Calculated properties

HISS run on BaMo₃Te₃, (0001) film, thickness ~11 Å, Ca replacing the outermost Ba atoms finished: computed band gap = 0.00 eV
PBEsol run on NaFeO₆I (P312), (112̄0)-oriented surface, film thickness 7.5 Å finished: computed band gap = 0.31 eV
HSE06 run on Cu₇Zn₂Ga₂ (Imm2) finished: computed band gap = 0.00 eV
HSE06 run on Ti₄InSnC₂ (P6̄m2) finished: computed band gap = 0.00 eV
r²SCAN run on ThAsS (P4/nmm), (101)-oriented surface, film thickness 7.2 Å finished: computed band gap = 0.00 eV
r2SCAN+rVV10 run on Li₂PbMnCl₆ (R3̄) finished: computed band gap = 3.04 eV
HSEsol run on MgY₃Pd₂CuAl₂ (Amm2), (110)-oriented surface, film thickness 5.7 Å finished: computed band gap = 0.00 eV
HSE06 run on Pd₃In₂As (Cmc2₁), (010)-oriented surface, film thickness 10.2 Å finished: computed band gap = 0.00 eV
r2SCAN+SOC run on Sc₆SiSe₃S₂ (C2/m), (010)-oriented surface, film thickness 16.8 Å finished: computed band gap = 0.00 eV
HSE06 run on MnPtSe₄ (C2/m) (remark: not the ground state) finished: computed band gap = 0.00 eV
PBEsol run on Rb₂NbCl₆ (Fm3̄m), (111)-oriented surface, film thickness 5.7 Å finished: computed band gap = 0.00 eV
HSE06 run on TiMoSi (Pnma), (001)-oriented surface, film thickness 4.0 Å finished: computed band gap = 0.00 eV